At the EAM (force field) level, FeCo$_2$Pd in P4/mmm shows a bulk modulus of 166 GPa.